Bi12SnO20 in I23, chlorine atom occupying an oxygen lattice site, 8c lattice site at (0.19, 0.19, 0.19) in reduced coordinates by HSE → (+/-) level relative to the valence band maximum 3.19 eV, (+/-) level's depth below the conduction band minimum 0.32 eV
SrHfGe2O7 in C2, (100) surface, ending in GeO over O by r²SCAN → filled surface-state level above E_v 0.86 eV, azimuthally averaged tensile surface stress -1.4 N/m
Ru2B3 in P63/mmc, Sb in dilute solid solution by r²SCAN (remark: it replaces B; with a chemical potential of -0.36 eV for the replaced atom) → solution energy relative to the elemental solute 5.39 eV
orthorhombic lead(II) oxide, sulfur atom occupying an oxygen lattice site, in the growth environment that most promotes this defect by r2SCAN+rVV10 with HSE06 band edges (remark: further charges may be stable) → energy of formation for net charge +4 with the electron chemical potential at the VBM -1.59 eV, energy of formation for net charge +3 with the electron chemical potential at the VBM -0.99 eV, energy of formation for net charge +2 with the electron chemical potential at the VBM -0.69 eV, energy of formation for net charge 0 with the electron chemical potential at the VBM 1.06 eV, energy of formation for net charge -2 with the electron chemical potential at the VBM 7.93 eV
HfZr3O8 in P-1, neutral Zr vacancy, site 2i at 0.22 0.71 0.52, Zr-rich by r²SCAN → net magnetic moment change Δμ 0.0 Bohr magnetons
ScGa2 in Cmmm, (110) surface, ending in Ga over Ga and Sc by r²SCAN → workfunction 4.46 eV
Ba2LaInTe5 (100) in Cmc21, terminated by a half-occupied layer of Ba2LaInTe5, with Ba2LaInTe5 beneath, from the bulk band edges by r2SCAN+rVV10 → ionization energy 4.80 eV
Ca2ScRuO6 (10-1) in P21/c, O-terminated, with O and O beneath, from the bulk band edges by HSE → electron affinity 4.18 eV
GaSe in R3m by r2SCAN+rVV10 → area-normalized exfoliation energy 15.0 meV/Å^2, exfoliation energy 46 meV per atom, monolayer IP 6.07 eV, monolayer electron affinity χ 3.52 eV
Cu3TaTe4 in P-43m, Fe on Ta's site by r2SCAN+rVV10 with HSE06 band edges → (+/0) level relative to the valence band maximum 0.35 eV, (+/0) level's depth below the conduction band minimum 1.36 eV, (0/-) level relative to the valence band maximum 0.78 eV, (0/-) level's depth below the conduction band minimum 0.94 eV, (-/2-) level relative to the valence band maximum 1.22 eV, (-/2-) level's depth below the conduction band minimum 0.49 eV
BaSn2O2(OH)2 in P21/m, Cl on O's site, site 2e at 0.53 0.25 0.36, in equilibrium with the phases into which the crystal would decompose by r2SCAN+rVV10 with HSE06 band edges → energy of defect formation with the Fermi level at the gap centre 1.56 eV
La3NbO7 in Cmcm, oxygen-site vacancy, Wyckoff site 16h, x = 0.12, y = 0.31, z = 0.53, growth conditions giving the lowest defect formation energy by r2SCAN with HSE06 band edges (remark: further charges may be stable; The perfect crystal gains by a distortion that a defect or a carrier set off in another calculation, so it is probably unstable at 0 K, and these numbers are for the undistorted form) → energy of defect formation with the Fermi level at the gap centre -2.35 eV
TaVO4 (010) in C2/m, terminated by a half-occupied layer of TaVO4, with TaVO4 beneath by r2SCAN+U → outward relaxation of surface V atoms relative to the slab center 0.03 Å, outward relaxation of surface Ta atoms relative to the slab center -0.08 Å
CsRb2CdH5 in I4/mcm, interstitial cesium by HSE → (+/0) level relative to the valence band maximum 3.33 eV, (+/0) level's depth below the conduction band minimum 0.46 eV
La2Zr2O7 in C2/m, interstitial La by HSE (remark: further charges may be stable) → (-/2-) level relative to the valence band maximum 5.50 eV, (-/2-) level's depth below the conduction band minimum 0.14 eV
BaAg2MgV2O8 in P-3, oxygen-site vacancy, Wyckoff site 6g, x = 0.09, y = 0.33, z = 0.68 by r2SCAN with HSE06 band edges → (2+/+) level relative to the valence band maximum 2.38 eV, (2+/+) level's depth below the conduction band minimum 2.04 eV, (+/0) level relative to the valence band maximum 2.43 eV, (+/0) level's depth below the conduction band minimum 1.99 eV, (0/-) level relative to the valence band maximum 3.51 eV, (0/-) level's depth below the conduction band minimum 0.92 eV